Crystal, Symmetry, Case, Method, Remark, Result
"hydroxylated α-cristobalite SiO2(101) (single silanols, 4.9 OH/nm²)", -, "C atom (in C4H10O2Sb; bonded to 3 H and C; one of 2 alike) of the adsorbed product of the step O-H* + Sb(OEt)3 → O-Sb(OEt)2* + EtOH, coverage 0.61 per nm²", HSE06 ΔSCF on r2SCAN+rVV10 geometries, "not checked against measurements; the product may have lower forms; less sure, as electrons probably drifted into a level that the hole pulls down", core-level C 1s binding-energy shift (relative to C bonded to 3 H and C in gaseous Sb(OEt)3) -0.42 eV
HfO2, -, "O PKA, monoclinic baddeleyite structure, axes a < b < c, β = 99°, bonded to 3 Hf, 192-atom cell at 0 K, kicked along [-0.48 0.21 1], 46° from pointing at a bonded neighbour, on a line that passes 1.1 Å from the O atom 2.5 Å ahead, one trajectory after a recoil of 88.7 eV", PBEsol on r2SCAN geometries, not checked against measurements, excess energy of the relaxed damaged cell over the undamaged cell 4.85 eV
"4H-SiC(11-20), clean before adsorbing 7.5 S nm⁻²", -, "removal of one surface atom as Si(g), 1.07 nm² cell", r2SCAN+rVV10, not checked against measurements; an upper bound, "E_removal (easiest site found, any ligands from the surface) 8.15 eV"
cubic Y2O3, Ia-3, "Ca on Y's site next to Si on Y's site, charge -1, spin 1/2, on the Y site with 6 O at a mean 2.28 Å and the Y site with 6 O at a mean 2.28 Å, about C1 symmetry, nucleus: Si with 4 O at 1.66 to 1.70 Å, part of the defect, 3.75 Å from the atom with the most spin", HSE06 hybrid DFT, this charge is never the stable one, Voronoi spin population of the atom 0.005 electrons; l = 0 projected spin population in the atom's PAW sphere 0.002 electrons; l = 1 component of the spin population in the atom's PAW sphere 0.002 electrons
the gas-phase ligand exchange Rh(Me-amd)(CO)2 + Zn(C2H5)2 → Rh(C2H5)(CO)2 + Zn(Me-amd)(C2H5), -, "Me-amd: N,N'-dimethylacetamidinate", transition-state theory with Eckart tunneling on r2SCAN-D4//ωB97X-D3(BJ), "not checked against measurements; overstated, as the saddle lies below the reactants", log₁₀ of the rate coefficient in cm³ molecule⁻¹ s⁻¹ at 100 °C in the high-pressure limit -15.5; log₁₀ of the rate coefficient in cm³ molecule⁻¹ s⁻¹ at 200 °C in the high-pressure limit -15.7; log₁₀ of the rate coefficient in cm³ molecule⁻¹ s⁻¹ at 300 °C in the high-pressure limit -15.8; log₁₀ of the rate coefficient in cm³ molecule⁻¹ s⁻¹ at 400 °C in the high-pressure limit -15.9
rhombohedral Bi2Se3, R-3m, "antimony substitutional on selenium, on the 6c site with 3 Bi neighbours at a mean 2.85 Å, in the growth that favours it most, with chemical potentials relative to the elements of 0 eV for Sb and -0.71 eV for Se", r2SCAN+rVV10 with HSE06 band edges, not checked against measurements, defect formation energy E^f for a mid-gap Fermi level 0.66 eV
rhombohedral perovskite LaAlO3, -, "fluorine–vacancy pair moving on the oxygen sublattice, path: the lowest for long-range travel, charge +1", DFT (PBEsol), "rough, as the host's stress is far from linear; a rival form or path lies close; the pair may not be bound; an unconfirmed saddle; not checked against measurements", "lowest principal component of the activation elastic dipole tensor, transition state minus the orientation average of the ground state (positive if the crystal expands) 0.2 eV; intermediate principal value of the saddle-point elastic dipole tensor relative to the orientation-averaged ground state (positive = expansive) 9.4 eV; highest principal value of the activation elastic dipole tensor (saddle point minus orientation-averaged ground state, positive for expansion) 14.2 eV"
gas-phase silylation MoHCp(CO)3 + Si2H6 → Mo(SiH3)Cp(CO)3 + SiH4, -, -, ωB97M-V//ωB97X-D3(BJ), -, Eckart tunnelling correction κ for the highest-energy TS at 100 °C 1.1; Eckart tunnelling correction κ for the highest-energy TS at 200 °C 1.1; Eckart tunnelling correction κ for the highest-energy TS at 300 °C 1; Eckart tunnelling correction κ for the highest-energy TS at 400 °C 1
intermediate in the aqueous cleavage of the B-O bond of B(OH)2-OSi(OH)3 (a cluster model of borosilicate glass) by OH⁻, -, "1 further explicit water, etchant at 1 mol/L, associative path; at this point: adduct", ωB97M-V/SMD//B3LYP-D4, -, WBI(B–O_leaving) 0.74; IAO-derived charge of the boron center 0.89 e; IAO charge on the leaving O -0.94 e
tetragonal PbTiO3, P4mm, interstitial Au, r2SCAN meta-GGA, -, QTAIM charge of the Au atom with the defect in the +3 charge state 1.02 e; QTAIM charge of the Au atom with the defect in the +1 charge state 0.33 e
the gas-phase dissociation CoCp(CO)(SMe2)⁺ → Co(CO)(SMe2) + Cp⁺, -, -, ωB97M-V//ωB97X-D3(BJ), not checked against measurements; the double hybrid and the other functionals disagree, dissociation energy (T = 0 K) 5.60 eV
TiB2, P6/mmm, Au on Ti's site, r2SCAN meta-GGA, not checked against measurements; may not be converged with the cell's size, heat of solution of gold (references: bulk Au and bulk Ti) 7.78 eV
Si dangling bond back-bonded to three N atoms near the Si3N4/GaN(1-100) interface, -, 4.5 Å into the amorphous Si3N4 from interface 1, HSE06 hybrid DFT, one site in one model; this method missed its lab check, effective correlation energy U_eff at charge state 0 -0.03 eV
amorphous In-Ga-O with In:Ga = 2:1, -, "In atom (bonded to 6 O; 3.74 Å from the defect) at an O vacancy holding two H (charge 0; as two H on metals; the missing O was bonded to 2 In and 1 Ga; nearest metals Ga at 1.9 Å, In at 2.0 Å, In at 2.1 Å, In at 3.4 Å and In at 3.8 Å)", r2SCAN meta-GGA, "such values missed their lab check, which had only other elements; a learned potential made the glass; the structure isn't a minimum in HSE06; includes a lasting rearrangement of the glass; the sign means little, as η is near 1", C_Q(¹¹⁵In) 289 MHz; electric field gradient asymmetry parameter 0.95
ligand-loss step Al(dmap)(CH3)* → Al(CH3)* + dmap* on the Al-terminated (100) facet of NiAl, -, dmap: 1-dimethylamino-2-propoxide, harmonic transition-state theory on optB88-vdW//rev-vdW-DF2, "the same calculation in rev-vdW-DF2 missed its lab check on barriers; the barrier may be far too high, as the path may not begin at the reactant's lowest pose; DFT didn't follow the whole path", "lg(k_fwd/s⁻¹) at 200 °C 7.5; lg(k_fwd/s⁻¹) at 300 °C 8.5; lg(k_fwd/s⁻¹) at 400 °C 9.1; log10 of the reverse rate coefficient in s⁻¹ per surface site at 300 °C, for unit coverages of the reacting species 3.4"
single Ta_Ni substitutional defect in the first atomic layer of ferromagnetic Ni(111), -, -, RPBE on rescaled rev-vdW-DF2 geometries, the same calculation in rev-vdW-DF2 missed its lab check on pure metals, "E_sub (Ta from Ta(s), Ni to FM Ni(s)) -0.57 eV; segregation energy relative to the equivalent site 4.0 Å below the surface (negative if this site is favored) 0.31 eV"
fluorinated (110) face of rutile-phase SnO2 carrying 9.3 fluorine atoms per square nanometer, -, "reaction Sn(N2H4)2* + 4 F* → Sn vacancy + SnF4(N2H4)2(g) at a top Sn atom (originally bonded to 5 O and 1 F), 1.29 nm² cell", RPBE//r2SCAN+rVV10, not checked against measurements; a state may be metastable; sensitive to the slab's thickness, etch product desorption energy 0.99 eV
reaction TaCp(NH)* → Ta(Cp)* + NH* on N-terminated ε-TaN(10-11), -, -, RPBE//rev-vdW-DF2, this method puts whole depositions too far uphill, "surface reaction energy ΔE, each adsorbate in its own cell -0.09 eV"
transition state in the aqueous oxidation of the Ge-Ge bond of Ge(GeH3)3-GeH3 (a cluster model of germanium) by ClO⁻, -, "3 further explicit waters, etchant at 1 mol/L, one-step oxidation; at this point: 2 Ge-O bonds form, Ge-Ge breaks and O-Cl breaks", ωB97M-V/SMD//B3LYP-D4, -, Ge(central)–Ge(leaving) Wiberg index 0.72; IAO-derived charge of the germanium center -0.08 e; IAO charge on the leaving Ge 0.45 e; Wiberg bond index (WBI) for the incipient Ge–O bond 0.17
Mo((CH3)3CN)2Cl2 adsorbed on Mo(110) precovered with 14.3 Al per nm², -, 1.75 nm² cell, optB88-vdW//rev-vdW-DF2, the same calculation in rev-vdW-DF2 missed its lab check on clean surfaces; an adsorbed state may be short-lived; it may split as it lands, energy of adsorption (negative = exothermic) -2.73 eV
bilayer of boron phosphide on MoSSe (Se-Mo-S from the bottom) midway between AbA Bc and AbA Ca stacking, -, "sites lettered from the bottom, anions in capitals, strained to a common lattice", optB86b-vdW, not checked against measurements, dipole potential step (upper vacuum relative to lower vacuum) -530.5 mV
amorphous In-Ga-O with In:Ga = 3:1, -, "In atom (bonded to 6 O; 3.83 Å from the defect) at an O vacancy (charge +2; the missing O was bonded to 4 In; nearest metals In at 2.1 Å, In at 2.2 Å, In at 2.4 Å, In at 2.6 Å and In at 3.5 Å)", r2SCAN meta-GGA, "not checked against measurements; a learned potential made the glass; the structure isn't a minimum in HSE06; without the cell's charged background, about 0.2 eV higher per unit of positive charge; with the core hole its sign may differ", initial-state chemical shift of the In 1s binding energy from its mean in the defect-free film 0.08 eV; initial-state In 1s core-level shift (CLS) from the same atom's binding energy in the pristine structure 0.15 eV
Nb_1 on monolayer MoTe2, -, -, r2SCAN+rVV10, the program warned about an electronic state, "nearest-neighbor Te distance at the saddle point of the minimum-barrier hop 2.72 Å; adatom height at the transition state of the easiest hop, relative to the clean surface's outermost atom 2.05 Å; Bader charge at the transition state for the most favourable hop 0.50 e; absolute Hirshfeld spin moment of the adatom at the saddle point of the easiest hop 3.66 μB"
Ti2AlC, P63/mmc, "vacancy-mediated migration of iridium, on Al's site, paired with a vacancy of Al", optB86b-vdW on r2SCAN geometries, not checked against measurements, solute–vacancy binding energy (positive = attractive) 0.31 eV
amorphous phase of In-Ga-Zn-O with 2:1:3 cation stoichiometry, -, "O atom (neighbours Zn at 2.02 Å (which has 5 O), In at 2.10 Å (5 O), In at 2.23 Å (6 O)), defect-free, quenched sample 4, 1 eV broadening, energy scale calibrated to ZnO's measured peak", r2SCAN with half a core hole, not checked against measurements; a learned potential made the glass, maximum cross-section σ_max of the 1st of 4 O K-edge absorption peaks 0.97 Mb; peak absorption cross section at the oxygen K edge (2nd peak out of 4) 0.91 Mb; O K-edge NEXAFS cross section at the 3rd of 4 maxima 0.92 Mb; cross section at the 4th of 4 maxima in the O K-edge XANES 0.39 Mb
monoclinic ZrO2, P21/c, "complex formed by a nitrogen substitutional on oxygen and a nitrogen substitutional on oxygen, charge +3, spin 1/2, on the O site with 3 Zr at a mean 2.09 Å and the O site with 3 Zr at a mean 2.09 Å, about C1 symmetry, nucleus: Zr with 6 O at 2.04 to 2.26 Å and 1 N at 2.49 Å, 2.49 Å from the atom with the most spin", DD-PBE0 on HSE06 geometries, -, quadrupole interaction constant eQV_zz/h for zirconium-91 -53.2 MHz; Voronoi spin population of the atom 0.021 electrons
bare β-Ga2O3(010), -, "ordered monolayer of the alcohol C10H5F17O (R-OH → RO* + H*, R = 1H,1H,2H,2H-perfluorodecyl, H* on a surface anion), 2.91 molecules per nm², 2 per cell", rev-vdW-DF2, this kind of calculation missed its lab check, "film thickness from the topmost atom of the uncoated substrate to the topmost atom of the monolayer, ignoring hydrogen 11.8 Å"
second intermediate in the aqueous cleavage of the B-O bond of B(OH)2-OSi(OH)3 (a cluster model of borosilicate glass) by HF, -, "4 further explicit waters, etchant at 1 mol/L, associative path; at this point: adduct", B3LYP-D4/C-PCM, -, B-O bond distance (bond to the leaving group) 1.606 Å; interatomic distance between B and F in the new bond 1.413 Å; angle θ between the newly formed bond and the bond to the leaving group (LG) 103 deg
ZnInGaO4, R3m, "arsenic substitutional on oxygen, ordered model, (1 Ga + 3 Zn)-coordinated O site, charge -1, no free-carrier scattering, 1e20 defects/cm³", r2SCAN + T-matrix and Boltzmann transport, "this method missed its lab check on dopants that give free carriers; the change in the bonds probably reaches beyond the atoms calculated; the real, disordered material conducts heat much less well", mean phonon-defect scattering rate at 0.5 THz (mass perturbation only) 0.0043 ns⁻¹; mean phonon-defect scattering rate at 1 THz (mass perturbation only) 0.075 ns⁻¹; mean phonon-defect scattering rate at 1.5 THz (mass perturbation only) 0.46 ns⁻¹; mean phonon-defect scattering rate at 2 THz (mass perturbation only) 1.9 ns⁻¹; mean phonon-defect scattering rate at 3 THz (mass perturbation only) 12 ns⁻¹; mean phonon-defect scattering rate at 4 THz (mass perturbation only) 23 ns⁻¹
"second transition state in the aqueous cleavage of the Si-Si bond of SiH(OH)-Si on an edge of a ten-atom cage cut from silicon and capped with H, as on a (100) face (a cluster model of silicon) by F⁻ with NH4⁺", -, "3 further explicit waters, etchant at 1 mol/L, its parts already together, associative path; at this point: Si-Si breaks", ωB97M-V/SMD//B3LYP-D4, -, Si(central)–Si(leaving) Wiberg index 0.10; IAO-derived charge of the silicon center 1.28 e; IAO charge on the leaving Si -0.42 e
vacant N site near the boundary between Al2O3 and Al0.25Ga0.75N(0001), -, "1.5 Å into the Al0.25Ga0.75N from interface 1, the Ga face, (0001), of Al0.25Ga0.75N against Al2O3, at a site bonded to 1 Al + 3 Ga", HSE06 hybrid DFT, one site in one model; a metastable level; the defect moves or rebonds away from this site; a lower state of another sort isn't counted; not converged with the cell's size; this method missed its lab check, +3/+2 CTL relative to the Al0.25Ga0.75N VBM 1.67 eV; depth of the (+3/+2) level below the Al0.25Ga0.75N conduction band minimum 2.05 eV; (+3/+2) charge transition level above the VBM of amorphous Al2O3 1.89 eV; (+3/+2) charge transition level below the CBM of amorphous Al2O3 3.55 eV
wurtzite AlN, P63mc, "Be on Al's site next to interstitial H, charge -1, spin 1/2, about Cs symmetry, nucleus: Be with 4 N at 1.81 to 1.86 Å, part of the defect, 2.37 Å from the atom with the most spin", PBEsol on HSE06 geometries, this charge is never the stable one, ⁹Be Fermi contact parameter -1.07 MHz; axial hyperfine constant (A∥ − a_iso)/2 of the ⁹Be nucleus -0.43 MHz; ⁹Be nuclear quadrupolar coupling constant CQ -0.12 MHz; Voronoi spin population of the atom 0.003 electrons